Calculated properties

| Crystal | Symmetry | System | Theory | Remark | Result |
|---|---|---|---|---|---|
| InGaZnO4 with an amorphous structure | - | reaction Zn-O + HF → Zn-F + H-O of one molecule with one Zn-O bond, one representative bond, r = 2.08 Å, attacked atom Zn (neighbors O ×5), leaving atom O (neighbors Zn ×3, In ×1, angles to the bond 86°/110°/116°) | r2SCAN+rVV10 | this method missed its lab check on reaction energies; a learned potential made the glass; other bonds change too; the search is unsure in glasses with a metal; the molecule falls apart with no barrier | E(product) − E(empty glass) − E(free molecule) -0.52 eV |
| SiO2 | P3121, no. 152 | α-quartz-type, under isotropic tensile stress | DFT (r2SCAN) | the structure may change to another form before the highest stress | energy change ΔE from the unstrained state at 10% average linear strain 256.9 meV atom⁻¹; energy change ΔE from the unstrained state at 12% average linear strain 396.7 meV atom⁻¹; energy change ΔE from the unstrained state at 14% average linear strain 560.1 meV atom⁻¹; energy change ΔE from the unstrained state at 16% average linear strain 743.0 meV atom⁻¹; energy change ΔE from the unstrained state at 18% average linear strain 941.7 meV atom⁻¹; energy change ΔE from the unstrained state at 18.5% average linear strain 993.4 meV atom⁻¹ |